Relaxed structures from a DFT study of interstitial Mn at the Frank partial of interstitial type in Si (Fd-3m)

They can include metastable forms and reference structures, such as a clean host or a free molecule. Learned potentials proposed many of the starting structures, and made any amorphous part.

The defect in the dipole's cell (MnSi624, net moment 3 μB), relaxed in r2SCAN:
625
Lattice="20.0514 -20.3168 -0.0005 20.2121 20.3168 -0.0013 0 0 15.3992" pbc="T T T"
Si 25.355 -12.404 0.019
Si 18.65 -9.758 0.02
Si 14.133 -9.139 0.006
Si 20.899 -9.013 0.038
Si 14.144 -6.754 0.043
Si 25.561 6.804 0.032
Si 18.8 9.018 0.034
Si 25.58 9.194 -0.001
Si 21.047 9.772 0.014
Si 14.337 12.389 0.016
Si 25.369 -10.063 0.055
Si 27.656 -9.541 0.098
Si 27.651 -7.162 0.11
Si 20.928 -6.66 0.076
Si 29.92 -6.595 0.119
Si 23.207 -5.976 0.093
Si 16.379 -5.891 0.066
Si 23.266 -3.595 0.13
Si 16.392 -3.513 0.115
Si 25.556 -2.885 0.15
Si 11.803 -2.811 0.12
Si 18.671 -2.736 0.123
Si 21.044 2.75 0.119
Si 27.864 3.18 0.062
Si 23.32 3.536 0.106
Si 16.456 3.599 0.134
Si 23.331 5.918 0.058
Si 16.499 5.975 0.094
Si 9.778 6.552 0.128
Si 18.777 6.667 0.073
Si 12.044 7.13 0.114
Si 12.041 9.509 0.095
Si 14.324 10.046 0.054
Si 29.935 -4.208 0.153
Si 18.725 -0.365 0.185
Si 21.003 0.377 0.181
Si 14.169 2.889 0.163
Si 9.757 4.157 0.175
Si 25.638 -0.451 0.255
Si 14.18 0.469 0.277
Si 11.917 -0.296 0.426
Si 28.008 0.107 0.374
Si 8.296 -1.337 1.474
Si 6.008 -1.136 1.599
Si 33.694 1.16 1.628
Si 31.43 1.418 1.605
Si 35.836 -1.947 1.748
Si 33.728 -1.105 1.697
Si 5.948 1.125 1.656
Si 3.837 1.953 1.742
Si 37.799 1.978 1.739
Si 22.081 18.35 1.734
Si 19.735 -19.148 1.754
Si 17.557 -15.996 1.846
Si 6.385 -4.761 1.842
Si 8.504 -3.631 1.841
Si 22.127 16.009 1.835
Si 19.933 19.157 1.754
Si 24.114 -16.066 1.872
Si 19.752 -15.206 1.86
Si 26.441 -13.26 1.943
Si 13.094 -13.174 1.881
Si 19.752 -12.875 1.901
Si 15.276 -12.214 1.897
Si 21.987 -12.15 1.92
Si 15.281 -9.86 1.93
Si 10.813 -9.556 1.898
Si 17.508 -9.012 1.949
Si 10.858 -7.181 1.892
Si 33.332 -4.754 1.901
Si 35.622 -4.25 1.869
Si 31.195 3.724 1.899
Si 6.359 4.733 1.899
Si 33.315 4.823 1.855
Si 28.837 7.247 1.903
Si 22.196 9.034 1.942
Si 28.886 9.621 1.899
Si 24.422 9.899 1.922
Si 17.705 12.151 1.916
Si 24.43 12.255 1.885
Si 19.938 12.883 1.895
Si 13.254 13.239 1.945
Si 26.613 13.231 1.867
Si 19.933 15.214 1.853
Si 28.741 -10.455 2.027
Si 22.009 -9.815 1.96
Si 24.285 -9.193 1.982
Si 31.004 -7.52 2.032
Si 24.309 -6.83 2.015
Si 17.526 -6.651 1.988
Si 26.589 -6.219 2.037
Si 12.982 -6.024 1.973
Si 19.789 -5.88 2.004
Si 12.972 -3.59 2.035
Si 19.827 -3.515 2.042
Si 15.234 -2.736 2.047
Si 24.476 2.753 2.035
Si 19.89 3.528 2.04
Si 26.712 3.664 2.05
Si 19.92 5.892 2
Si 26.71 6.086 1.976
Si 13.111 6.198 2.042
Si 22.181 6.672 1.981
Si 15.391 6.82 2.016
Si 8.694 7.484 2.039
Si 15.412 9.182 1.981
Si 17.686 9.815 1.956
Si 10.958 10.422 2.025
Si 26.631 -3.813 2.068
Si 28.922 -3.232 2.145
Si 22.117 -2.787 2.054
Si 22.164 -0.409 2.102
Si 17.581 0.419 2.117
Si 24.444 0.35 2.136
Si 17.602 2.795 2.061
Si 10.793 3.151 2.134
Si 13.073 3.792 2.079
Si 15.312 -0.342 2.173
Si 28.868 -0.832 2.434
Si 10.877 0.715 2.426
Si 8.823 -0.068 3.336
Si 30.865 0.054 3.382
Si 5.029 -1.925 3.546
Si 32.544 -1.594 3.618
Si 2.873 -1.158 3.65
Si 7.147 1.594 3.577
Si 34.663 1.946 3.576
Si 20.749 -18.345 3.685
Si 36.838 -1.145 3.672
Si 2.836 1.154 3.666
Si 36.812 1.17 3.664
Si 18.924 18.352 3.685
Si 20.827 -16.003 3.781
Si 23.044 -15.267 3.8
Si 16.465 -15.225 3.777
Si 23.076 -12.954 3.842
Si 16.435 -12.902 3.817
Si 18.647 -12.098 3.831
Si 11.958 -10.219 3.824
Si 9.708 -6.53 3.807
Si 5.18 -4.213 3.758
Si 9.728 -4.142 3.791
Si 32.252 -3.886 3.82
Si 7.443 3.877 3.821
Si 29.947 4.205 3.82
Si 34.508 4.238 3.768
Si 29.982 6.588 3.82
Si 32.124 7.736 3.807
Si 27.738 10.269 3.825
Si 21.05 12.112 3.824
Si 27.783 12.63 3.799
Si 23.262 12.925 3.807
Si 16.615 12.954 3.838
Si 23.224 15.245 3.766
Si 16.642 15.268 3.796
Si 18.857 16.01 3.775
Si 25.356 -12.4 3.869
Si 25.373 -10.058 3.905
Si 18.652 -9.758 3.87
Si 27.658 -9.533 3.947
Si 14.12 -9.157 3.858
Si 20.901 -9.012 3.888
Si 14.138 -6.766 3.895
Si 20.927 -6.661 3.925
Si 23.206 -5.975 3.942
Si 16.374 -5.897 3.916
Si 27.904 2.822 3.946
Si 23.332 5.917 3.909
Si 16.499 5.974 3.944
Si 18.777 6.666 3.922
Si 25.558 6.818 3.894
Si 18.8 9.018 3.884
Si 25.576 9.204 3.856
Si 12.041 9.508 3.947
Si 21.047 9.771 3.864
Si 14.324 10.044 3.905
Si 14.339 12.386 3.87
Si 27.657 -7.152 3.96
Si 29.929 -6.598 3.98
Si 29.949 -4.214 4.029
Si 23.253 -3.599 3.978
Si 16.39 -3.517 3.965
Si 25.54 -2.893 4
Si 11.802 -2.81 3.97
Si 18.67 -2.739 3.971
Si 18.728 -0.367 4.03
Si 21.009 0.375 4.021
Si 21.045 2.749 3.968
Si 14.17 2.888 4.012
Si 23.321 3.533 3.955
Si 16.456 3.599 3.984
Si 9.757 4.156 4.025
Si 9.778 6.551 3.979
Si 12.043 7.129 3.964
Si 25.536 -0.469 4.104
Si 14.18 0.469 4.125
Si 27.804 0.276 4.23
Si 11.917 -0.297 4.275
Si 8.295 -1.336 5.324
Si 31.383 1.347 5.345
Si 6.007 -1.135 5.448
Si 33.744 -1.114 5.54
Si 5.944 1.126 5.507
Si 33.672 1.148 5.47
Si 19.744 -19.148 5.611
Si 35.849 -1.951 5.601
Si 3.832 1.953 5.594
Si 37.812 1.98 5.599
Si 22.08 18.352 5.585
Si 19.932 19.158 5.607
Si 24.114 -16.065 5.722
Si 17.558 -15.995 5.696
Si 19.752 -15.205 5.71
Si 13.081 -13.204 5.726
Si 15.264 -12.229 5.744
Si 10.809 -9.564 5.747
Si 10.857 -7.187 5.741
Si 6.384 -4.76 5.694
Si 33.334 -4.742 5.746
Si 35.627 -4.252 5.72
Si 8.503 -3.63 5.692
Si 31.184 3.65 5.701
Si 6.359 4.734 5.749
Si 33.302 4.785 5.701
Si 28.832 7.233 5.749
Si 28.884 9.609 5.748
Si 24.428 12.257 5.739
Si 19.938 12.883 5.745
Si 26.612 13.232 5.72
Si 19.934 15.215 5.704
Si 22.126 16.012 5.684
Si 26.441 -13.259 5.793
Si 19.755 -12.874 5.752
Si 21.989 -12.148 5.77
Si 15.275 -9.872 5.779
Si 22.011 -9.813 5.81
Si 24.287 -9.189 5.831
Si 17.504 -9.018 5.798
Si 17.522 -6.657 5.837
Si 12.98 -6.028 5.822
Si 26.72 6.051 5.81
Si 22.181 6.669 5.831
Si 22.196 9.033 5.793
Si 15.413 9.181 5.831
Si 17.686 9.815 5.806
Si 24.419 9.902 5.777
Si 17.706 12.15 5.766
Si 13.255 13.248 5.793
Si 28.742 -10.453 5.875
Si 31.008 -7.522 5.887
Si 24.31 -6.825 5.864
Si 26.591 -6.211 5.886
Si 19.785 -5.884 5.853
Si 26.628 -3.803 5.917
Si 12.971 -3.593 5.885
Si 19.819 -3.52 5.892
Si 22.108 -2.792 5.906
Si 15.233 -2.737 5.896
Si 24.474 2.746 5.887
Si 17.602 2.794 5.91
Si 19.889 3.526 5.89
Si 26.733 3.605 5.866
Si 13.073 3.79 5.928
Si 19.92 5.891 5.85
Si 13.112 6.194 5.891
Si 15.391 6.818 5.866
Si 8.694 7.486 5.888
Si 10.96 10.421 5.877
Si 28.908 -3.168 5.967
Si 22.136 -0.414 5.959
Si 15.312 -0.343 6.021
Si 24.402 0.347 6.003
Si 17.581 0.418 5.963
Si 10.793 3.15 5.984
Si 28.821 -0.722 6.247
Si 10.879 0.714 6.276
Si 8.824 -0.067 7.185
Si 30.855 0.072 7.197
Si 5.029 -1.921 7.396
Si 32.53 -1.59 7.449
Si 7.148 1.594 7.425
Si 34.644 1.939 7.42
Si 20.745 -18.345 7.545
Si 2.873 -1.158 7.501
Si 36.838 -1.145 7.527
Si 2.833 1.154 7.522
Si 36.798 1.169 7.509
Si 18.923 18.353 7.539
Si 20.825 -16.003 7.632
Si 16.46 -15.229 7.626
Si 5.177 -4.209 7.607
Si 9.728 -4.145 7.64
Si 29.963 4.168 7.649
Si 34.504 4.23 7.617
Si 27.784 12.622 7.65
Si 16.644 15.267 7.648
Si 23.22 15.252 7.615
Si 18.858 16.01 7.625
Si 23.043 -15.267 7.65
Si 23.077 -12.955 7.692
Si 16.43 -12.907 7.664
Si 25.357 -12.4 7.718
Si 18.643 -12.101 7.679
Si 11.956 -10.228 7.671
Si 18.649 -9.761 7.719
Si 14.117 -9.163 7.706
Si 20.898 -9.014 7.737
Si 14.136 -6.771 7.743
Si 9.708 -6.534 7.656
Si 32.249 -3.881 7.665
Si 7.443 3.877 7.67
Si 29.987 6.561 7.655
Si 25.566 6.788 7.735
Si 32.121 7.724 7.651
Si 18.798 9.018 7.734
Si 25.58 9.185 7.699
Si 21.045 9.772 7.712
Si 27.739 10.259 7.674
Si 21.049 12.113 7.673
Si 14.339 12.39 7.717
Si 23.256 12.933 7.654
Si 16.616 12.953 7.689
Si 25.373 -10.058 7.754
Si 27.658 -9.533 7.795
Si 27.655 -7.151 7.808
Si 20.924 -6.663 7.774
Si 29.921 -6.576 7.817
Si 23.203 -5.978 7.792
Si 16.371 -5.9 7.765
Si 23.246 -3.601 7.829
Si 16.386 -3.52 7.814
Si 11.803 -2.812 7.82
Si 18.665 -2.742 7.821
Si 21.041 2.747 7.819
Si 27.894 2.823 7.806
Si 23.32 3.528 7.807
Si 16.456 3.597 7.833
Si 23.332 5.911 7.76
Si 16.498 5.972 7.793
Si 9.778 6.55 7.827
Si 18.775 6.666 7.771
Si 12.045 7.124 7.813
Si 12.044 9.5 7.793
Si 14.325 10.046 7.754
Si 29.938 -4.178 7.856
Si 25.532 -2.895 7.851
Si 18.716 -0.369 7.882
Si 20.991 0.373 7.877
Si 14.169 2.887 7.862
Si 9.757 4.156 7.874
Si 25.519 -0.471 7.959
Si 14.182 0.468 7.975
Si 11.919 -0.298 8.125
Si 27.777 0.294 8.092
Si 8.296 -1.335 9.172
Si 31.373 1.353 9.174
Si 6.008 -1.134 9.299
Si 33.659 1.147 9.321
Si 35.828 -1.948 9.449
Si 33.717 -1.116 9.386
Si 5.95 1.126 9.357
Si 3.839 1.953 9.443
Si 22.081 18.352 9.437
Si 19.723 -19.148 9.465
Si 17.55 -15.998 9.547
Si 6.383 -4.757 9.54
Si 8.503 -3.628 9.54
Si 37.783 1.976 9.455
Si 22.126 16.012 9.537
Si 19.933 19.159 9.459
Si 24.114 -16.065 9.572
Si 19.747 -15.208 9.561
Si 26.441 -13.26 9.642
Si 13.079 -13.206 9.572
Si 19.751 -12.877 9.6
Si 15.262 -12.231 9.592
Si 21.986 -12.151 9.619
Si 15.273 -9.874 9.627
Si 10.81 -9.57 9.595
Si 17.502 -9.02 9.647
Si 10.858 -7.191 9.589
Si 33.329 -4.74 9.594
Si 35.623 -4.251 9.567
Si 31.183 3.648 9.555
Si 6.359 4.733 9.598
Si 33.299 4.784 9.552
Si 28.843 7.209 9.594
Si 22.193 9.034 9.639
Si 28.89 9.593 9.594
Si 24.415 9.909 9.61
Si 17.706 12.15 9.617
Si 24.426 12.262 9.579
Si 19.938 12.883 9.596
Si 13.252 13.248 9.64
Si 26.61 13.237 9.564
Si 19.934 15.215 9.555
Si 28.74 -10.456 9.723
Si 22.008 -9.817 9.659
Si 24.284 -9.194 9.68
Si 31.006 -7.53 9.716
Si 24.305 -6.831 9.713
Si 17.52 -6.659 9.686
Si 26.586 -6.22 9.735
Si 12.981 -6.03 9.671
Si 19.782 -5.887 9.702
Si 12.971 -3.594 9.735
Si 19.815 -3.523 9.742
Si 15.233 -2.738 9.748
Si 24.471 2.742 9.741
Si 19.886 3.526 9.739
Si 26.732 3.601 9.727
Si 19.917 5.891 9.699
Si 26.72 6.048 9.665
Si 13.112 6.195 9.742
Si 22.177 6.671 9.678
Si 15.391 6.818 9.715
Si 8.694 7.484 9.737
Si 15.413 9.18 9.679
Si 17.686 9.815 9.657
Si 10.959 10.415 9.716
Si 26.62 -3.813 9.765
Si 28.899 -3.179 9.81
Si 22.102 -2.795 9.757
Si 22.124 -0.417 9.81
Si 17.58 0.418 9.819
Si 17.6 2.794 9.76
Si 10.793 3.15 9.833
Si 13.074 3.791 9.778
Si 15.312 -0.344 9.874
Si 24.386 0.342 9.856
Si 28.798 -0.735 10.083
Si 10.879 0.714 10.125
Si 8.826 -0.068 11.035
Si 30.825 0.077 11.02
Si 5.031 -1.923 11.246
Si 32.502 -1.586 11.301
Si 7.151 1.594 11.276
Si 34.596 1.931 11.293
Si 20.749 -18.346 11.387
Si 2.875 -1.158 11.352
Si 36.831 -1.145 11.37
Si 2.836 1.154 11.367
Si 36.764 1.168 11.37
Si 18.919 18.354 11.386
Si 20.825 -16.005 11.48
Si 23.042 -15.27 11.499
Si 16.453 -15.232 11.478
Si 23.073 -12.958 11.541
Si 16.427 -12.909 11.513
Si 18.64 -12.104 11.528
Si 11.958 -10.226 11.52
Si 9.708 -6.529 11.501
Si 5.179 -4.211 11.457
Si 9.728 -4.142 11.487
Si 32.241 -3.885 11.514
Si 7.444 3.878 11.52
Si 29.962 4.15 11.513
Si 34.493 4.228 11.473
Si 29.998 6.553 11.51
Si 32.126 7.725 11.5
Si 25.572 9.214 11.534
Si 27.738 10.269 11.509
Si 21.05 12.112 11.523
Si 27.784 12.63 11.491
Si 23.261 12.925 11.505
Si 16.614 12.955 11.539
Si 23.223 15.246 11.466
Si 16.641 15.27 11.496
Si 18.855 16.011 11.475
Si 25.354 -12.406 11.567
Si 25.367 -10.065 11.603
Si 18.647 -9.764 11.568
Si 27.653 -9.543 11.644
Si 14.119 -9.161 11.555
Si 20.895 -9.018 11.587
Si 14.138 -6.769 11.593
Si 20.92 -6.668 11.624
Si 29.922 -6.618 11.647
Si 23.197 -5.986 11.642
Si 16.373 -5.899 11.616
Si 23.328 5.919 11.605
Si 16.498 5.974 11.644
Si 18.776 6.666 11.622
Si 25.548 6.833 11.56
Si 18.8 9.017 11.584
Si 12.041 9.508 11.643
Si 21.046 9.772 11.563
Si 14.324 10.043 11.601
Si 14.338 12.386 11.562
Si 27.648 -7.166 11.655
Si 29.939 -4.243 11.669
Si 23.239 -3.61 11.678
Si 16.389 -3.519 11.665
Si 25.524 -2.915 11.702
Si 11.803 -2.81 11.669
Si 18.669 -2.74 11.674
Si 18.724 -0.368 11.738
Si 21.003 0.375 11.737
Si 21.039 2.749 11.667
Si 27.891 2.808 11.669
Si 14.169 2.888 11.713
Si 23.314 3.534 11.654
Si 16.456 3.599 11.683
Si 9.758 4.157 11.724
Si 9.778 6.551 11.677
Si 12.044 7.129 11.663
Si 25.499 -0.489 11.804
Si 14.18 0.469 11.826
Si 27.75 0.241 11.938
Si 11.918 -0.296 11.975
Si 8.297 -1.337 13.023
Si 31.271 1.315 13.045
Si 6.01 -1.135 13.148
Si 33.71 -1.109 13.228
Si 5.949 1.125 13.206
Si 33.584 1.157 13.2
Si 19.734 -19.149 13.306
Si 35.826 -1.943 13.292
Si 3.838 1.953 13.292
Si 37.798 1.976 13.291
Si 22.08 18.35 13.285
Si 19.932 19.157 13.305
Si 24.114 -16.065 13.421
Si 17.552 -15.999 13.394
Si 19.748 -15.21 13.409
Si 13.081 -13.203 13.422
Si 19.747 -12.88 13.45
Si 15.266 -12.231 13.441
Si 10.812 -9.555 13.439
Si 10.857 -7.18 13.436
Si 6.385 -4.761 13.391
Si 33.331 -4.754 13.434
Si 35.619 -4.247 13.416
Si 8.504 -3.631 13.39
Si 31.159 3.658 13.449
Si 6.359 4.733 13.448
Si 33.296 4.781 13.413
Si 28.837 7.247 13.422
Si 28.886 9.62 13.433
Si 24.43 12.255 13.434
Si 19.938 12.883 13.445
Si 26.613 13.231 13.415
Si 19.933 15.215 13.403
Si 22.126 16.009 13.385
Si 26.44 -13.26 13.492
Si 21.981 -12.158 13.469
Si 15.275 -9.871 13.477
Si 22 -9.826 13.509
Si 24.273 -9.21 13.531
Si 17.505 -9.018 13.497
Si 17.524 -6.655 13.537
Si 12.982 -6.024 13.52
Si 26.69 3.708 13.509
Si 19.919 5.892 13.55
Si 26.698 6.113 13.479
Si 22.18 6.672 13.529
Si 22.196 9.034 13.491
Si 15.412 9.182 13.53
Si 17.686 9.815 13.506
Si 24.422 9.899 13.469
Si 17.705 12.151 13.466
Si 13.252 13.238 13.485
Si 28.74 -10.455 13.574
Si 31.003 -7.52 13.575
Si 24.288 -6.854 13.563
Si 26.563 -6.257 13.586
Si 19.787 -5.882 13.554
Si 26.59 -3.867 13.613
Si 12.971 -3.59 13.584
Si 19.825 -3.517 13.594
Si 28.874 -3.328 13.608
Si 22.115 -2.787 13.611
Si 15.234 -2.736 13.597
Si 17.601 2.795 13.611
Si 24.47 2.758 13.583
Si 19.889 3.528 13.59
Si 13.073 3.792 13.628
Si 13.111 6.197 13.592
Si 15.391 6.819 13.566
Si 8.694 7.484 13.587
Si 10.957 10.422 13.572
Si 22.156 -0.407 13.67
Si 15.312 -0.342 13.723
Si 17.58 0.419 13.669
Si 24.435 0.354 13.726
Si 10.793 3.151 13.683
Si 28.781 -0.96 13.816
Si 10.879 0.715 13.975
Si 30.774 -0.207 14.758
Si 8.825 -0.069 14.885
Si 5.031 -1.924 15.095
Si 7.15 1.594 15.125
Si 34.632 1.949 15.111
Si 20.75 -18.346 15.234
Si 32.567 -1.647 15.167
Si 2.875 -1.159 15.199
Si 36.829 -1.145 15.218
Si 2.837 1.153 15.216
Si 36.788 1.169 15.202
Si 18.918 18.354 15.234
Si 20.826 -16.005 15.329
Si 23.043 -15.269 15.349
Si 16.465 -15.226 15.327
Si 5.18 -4.213 15.306
Si 9.729 -4.144 15.339
Mn 29.795 1.832 15.319
Si 34.507 4.24 15.324
Si 27.785 12.625 15.345
Si 23.223 15.246 15.315
Si 16.64 15.271 15.344
Si 18.855 16.011 15.324
Si 23.074 -12.957 15.391
Si 16.431 -12.903 15.365
Si 18.643 -12.099 15.379
Si 11.973 -10.179 15.369
Si 9.709 -6.533 15.354
Si 32.251 -3.928 15.363
Si 7.444 3.877 15.37
Si 29.959 4.385 15.391
Si 30.027 6.714 15.353
Si 32.167 7.791 15.351
Si 27.741 10.262 15.366
Si 21.05 12.112 15.373
Si 23.261 12.925 15.356
Si 16.614 12.956 15.387
